Simulation summary

Formula, Theory, Remark, Excess energy of O on a substitutional site over the most favorable O configuration there [eV], Excess energy of O on an interstitial site over the most favorable O configuration there [eV]
O diffusion in bulk fcc Rh, DFT-r2SCAN, this method missed its lab check, 0.28, 0.00